DFT results

Compound & Symmetry & System & Functional & Remark & m$_e$* [mₑ] \\
\hline
SrTeO$_4$ & #13 & - & PBEsol+D3(BJ) & - & 0.48 \\
Al$_2$Ga$_2$BP$_5$ & #8 & - & GGA-PBEsol & - & 0.41 \\
AuK$_2$I$_3$Br$_2$ & #2 & - & r2SCAN+rVV10 & doubtful & 0.11 \\
Zn$_3$Mg$_2$SSe$_4$ & #44 & - & HISS & - & 0.18 \\
BSe & #164 & two-dimensional structure, 2 monolayers & r2SCAN+D4 & - & 0.34 \\
Lu$_3$Te$_2$SeH$_3$ & #155 & - & SCAN+rVV10 & doubtful & 0.31 \\
MgCa$_3$SO$_3$ & #38 & - & mBJ & doubtful & 0.75 \\
Cs$_2$TeCl$_4$Br$_2$ & #139 & - & OFR2 & - & 0.67 \\
Na$_5$Cs$_3$Te$_8$ & #8 & - & GGA-PBEsol & doubtful: the cells may differ in a second way, such as a distortion that only some of them made, so their differences needn't come from the stated change & 0.35 \\
Ga$_6$P$_5$Sb & #8 & - & r²SCAN & doubtful & 0.27 \\
AuAgRbCsSSe & #1 & - & r²SCAN & - & 0.46 \\
Al$_2$InP$_2$Sb & #44 & - & GGA-PBEsol & - & 0.14 \\
AgLiCdSiSe4 & I-4 & - & MGGAC & - & 0.24 \\
BeSiAs$_2$ & #31 & - & HSE & - & 0.32 \\
SrC$_2$ & #12 & - & r²SCAN & - & 0.53 \\
TiSrBa$_5$O$_8$ & #71 & - & r²SCAN & - & 0.65 \\
Bi$_3$SbP$_4$S$_4$ & #1 & - & mTASK & doubtful & 0.31 \\
GaAl$_4$P$_2$As$_3$ & #8 & - & WC & doubtful & 0.32 \\
CdK$_2$GeSe$_2$S$_2$ & #5 & - & GGA-PBEsol & - & 0.50 \\
H$_3$OBr & #160 & two-dimensional structure, 2 monolayers & r2SCAN+D3(BJ) & - & 0.47 \\
In$_2$AgPSe$_2$ & #119 & - & r2SCAN+SOC & doubtful: the gap is so narrow that the bands may be inverted & 0.05 \\
PbLi$_2$K$_2$O$_4$ & #12 & - & vdW-DF-cx & - & 0.44 \\
ZrNa$_2$Cl$_6$ & #148 & two-dimensional structure, 1 layer thick & r2SCAN+D3(BJ)-ATM & doubtful & 2.67 \\
Pb5SSe2Te2 & I4mm & - & HISS & - & 0.44 \\